First-principles data

Within r2SCAN+rVV10, amorphous IGZO (Zn:In:Ga = 63:24:13) (remark: a learned potential made the glass) is found to have a density ρ of 5.875 g cm⁻³, a Young's modulus E of 97.4 GPa, an average cation coordination number of 4.51, an average bond distance of 2.022 angstrom and an E_form of -1.66 eV/atom.

Within DFT-r2SCAN, amorphous In62Sn38 oxide (remark: a learned potential made the glass) is found to have a static dielectric constant of 15.4.

Within DFT-r2SCAN, amorphous As3Se7 (remark: a learned potential made the glass) is found to have a static dielectric constant of 9.50.

Within r2SCAN+rVV10, amorphous Se-Te-Ge-Sb (25 at.% Te, 23 at.% Ge and 23 at.% Sb, balance Se) (remark: a learned potential made the glass) is found to have a density ρ of 5.312 g cm⁻³, a Young's modulus E of 22.0 GPa, a mean coordination number ⟨r⟩ of 2.77, an average bond distance of 2.654 angstrom and an E_form of -0.0632 eV/atom.

Within r2SCAN+rVV10, amorphous Al-Lu-O (cation ratio Al:Lu = 67:33) (remark: a learned potential made the glass) is found to have a density ρ of 5.578 g cm⁻³, a Young's modulus E of 134 GPa, an average cation coordination number of 5.05, an average bond distance of 1.985 angstrom and an E_form of -3.41 eV/atom.

Within a learned potential, amorphous Ge22Si9Te69 is found to have a density ρ of 5.030 g cm⁻³, an atomic density (N) of 28.43 atoms/nm³ and an average coordination of 2.692.

Within r2SCAN with HSE06's shift, amorphous SiAlON (23.9 at.% Si, 15.3 at.% Al, 40.7 at.% O and 20.1 at.% N) (remark: a learned potential made the glass) is found to have a calculated band gap energy by the Tauc method of 5.61 eV and an optical constant n at 633 nm of 1.746.

amorphous Hf36Sc36Al28 oxide was studied in r2SCAN with HSE06's shift (remark: a learned potential made the glass), where its calculated band gap energy by the Tauc method equals 5.66 eV and its optical constant n at 633 nm equals 1.989.

Within r2SCAN+rVV10, amorphous S-Sb-Ge (33 at.% Sb and 32 at.% Ge, balance S) (remark: a learned potential made the glass) is found to have a density ρ of 4.581 g cm⁻³, a Young's modulus E of 32.1 GPa, a mean coordination number ⟨r⟩ of 2.99, an average bond distance of 2.531 angstrom and an E_form of -0.0550 eV/atom.

amorphous silicon boron phosphorus oxide (Si0.65B0.2P0.15O1.975) was studied in r2SCAN with HSE06's shift (remark: a learned potential made the glass), where its calculated band gap energy by the Tauc method equals 7.98 eV and its optical constant n at 633 nm equals 1.468.

amorphous C52Si40B8 at 2.400 g/cm³ was studied in r2SCAN with HSE06's shift (remark: a learned potential made the glass; this method failed a lab check: refractive index), where its optical constant n at 633 nm equals 2.778.

Within DFT-HSE06, amorphous S-Te-Sb-Si (29.2 at.% Te, 21 at.% Sb and 11 at.% Si, balance S) (remark: a learned potential made the glass) is found to have a calculated gap without tail states of 1.90 eV.

amorphous indium zinc zirconium oxide (In0.78Zn0.15Zr0.07O1.46) was studied in DFT-r2SCAN (remark: a learned potential made the glass), where its static dielectric constant equals 17.0.

Within DFT-r2SCAN, amorphous Se-Si-Te-Ge (28 at.% Si, 21 at.% Te and 5 at.% Ge, balance Se) (remark: a learned potential made the glass) is found to have a static dielectric constant of 8.03.

amorphous yttrium zirconium tantalum oxide (Y0.45Zr0.34Ta0.21O1.88) was studied in r2SCAN with HSE06's shift (remark: a learned potential made the glass), where its calculated band gap energy by the Tauc method equals 5.02 eV and its optical constant n at 633 nm equals 2.105.

Within r2SCAN+rVV10, amorphous Si0.71B0.29:H (38 at.% H, density 1.761 g/cm³) (remark: a learned potential made the glass) is found to have a Young's modulus E of 60.2 GPa, a mean coordination number ⟨r⟩ of 4.40, an average bond distance of 2.173 angstrom, an E_form of 0.164 eV/atom and a pressure (p) of -0.19 GPa.

Within r2SCAN with HSE06's shift, amorphous Hf57La31Ba12 oxide (remark: a learned potential made the glass) is found to have a calculated band gap energy by the Tauc method of 5.34 eV and an optical constant n at 633 nm of 2.022.

amorphous tantalum hafnium silicon oxide (Ta0.57Hf0.36Si0.07O2.285) was studied in r2SCAN+rVV10 (remark: a learned potential made the glass), where its density ρ equals 7.655 g cm⁻³, its Young's modulus E equals 104 GPa, its average cation coordination number equals 5.75, its average bond distance equals 2.000 angstrom and its E_form equals -3.23 eV/atom.

amorphous SiYON (24.7 at.% Si, 15.8 at.% Y, 32.8 at.% O and 26.8 at.% N) was studied in r2SCAN with HSE06's shift (remark: a learned potential made the glass), where its calculated band gap energy by the Tauc method equals 4.59 eV and its optical constant n at 633 nm equals 1.947.

amorphous Te-Sb-Ge (25 at.% Sb and 5 at.% Ge, balance Te) was studied in DFT-r2SCAN (remark: a learned potential made the glass), where its static dielectric constant equals 51.4.

amorphous AlSiHfON (32.6 at.% Al, 5.4 at.% Si, 3.3 at.% Hf, 43.4 at.% O and 15.3 at.% N) was studied in r2SCAN with HSE06's shift (remark: a learned potential made the glass), where its calculated band gap energy by the Tauc method equals 4.87 eV and its optical constant n at 633 nm equals 1.830.

Within r2SCAN+rVV10, amorphous Te-As-Ge (20 at.% As and 17 at.% Ge, balance Te) (remark: a learned potential made the glass) is found to have a density ρ of 5.327 g cm⁻³, a Young's modulus E of 20.1 GPa, a mean coordination number ⟨r⟩ of 2.63, an average bond distance of 2.654 angstrom and an E_form of 0.0818 eV/atom.

Within r2SCAN with HSE06's shift, non-crystalline 74Al2O3–26Li2O (mol%) (remark: a learned potential made the glass) is found to have a calculated band gap energy by the Tauc method of 5.51 eV and an optical constant n at 633 nm of 1.632.

Within DFT-r2SCAN, non-crystalline 29.9Al2O3–50.7ZnO–19.4In2O3 (mol%) (remark: a learned potential made the glass) is found to have a static dielectric constant of 11.3.

amorphous aluminum lanthanum hafnium oxide (Al0.82La0.13Hf0.05O1.525) was studied in r2SCAN+rVV10 (remark: a learned potential made the glass), where its density ρ equals 4.090 g cm⁻³, its Young's modulus E equals 137 GPa, its average cation coordination number equals 4.95, its average bond distance equals 1.959 angstrom and its E_form equals -3.34 eV/atom.

Within DFT-r2SCAN, amorphous aluminum titanium oxide (Al0.62Ti0.38O1.69) (remark: a learned potential made the glass) is found to have a static dielectric constant of 15.7.

amorphous Ge25Sb20S55 was studied in r2SCAN+rVV10 (remark: a learned potential made the glass), where its density ρ equals 3.750 g cm⁻³, its Young's modulus E equals 24.1 GPa, its mean coordination number ⟨r⟩ equals 2.71, its average bond distance equals 2.392 angstrom and its E_form equals -0.200 eV/atom.

Within DFT-r2SCAN, amorphous tin germanium zinc oxide (Sn0.65Ge0.22Zn0.13O1.87) (remark: a learned potential made the glass) is found to have a static dielectric constant of 13.0.

amorphous titanium barium oxide (Ti0.65Ba0.35O1.65) was studied in r2SCAN with HSE06's shift (remark: a learned potential made the glass), where its calculated band gap energy by the Tauc method equals 4.41 eV and its optical constant n at 633 nm equals 2.083.

Within DFT-HSE06, amorphous Se-Ge-Sb-Ga (13.5 at.% Ge, 13 at.% Sb and 11 at.% Ga, balance Se) (remark: a learned potential made the glass) is found to have a calculated gap without tail states of 2.16 eV.

amorphous B-N (41 at.% N, balance B, density 3.486 g/cm³) was studied in r2SCAN+rVV10 (remark: a learned potential made the glass), where its Young's modulus E equals 739 GPa, its mean coordination number ⟨r⟩ equals 4.34, its average bond distance equals 1.579 angstrom, its E_form equals -0.522 eV/atom and its pressure (p) equals 43 GPa.

Within r2SCAN+rVV10, non-crystalline 55Al2O3–37.2SiO2–7.8HfO2 (mol%) (remark: a learned potential made the glass) is found to have a density ρ of 3.299 g cm⁻³, a Young's modulus E of 126 GPa, an average cation coordination number of 4.50, an average bond distance of 1.792 angstrom and an E_form of -3.15 eV/atom.